Computed values

compound	space group	system	functional	result
tetragonal ScRhAu₂	P4/mmm	-3% uniaxial strain along [110]	DFT-PBEsol	mean atomic volume 16 Å³ per atom
monoclinic Ba₃MoO₆	C2/m	-	DFT-PBEsol	K_0 98 GPa
tetragonal LiSr₂NSe	P4/mmm	-	MS2	m_e* 0.24 m₀
rhombohedral CuSc₂O	R3m	+3% biaxial strain in the (0001) plane	DFT-PBEsol	theoretical band-gap energy 0.0 eV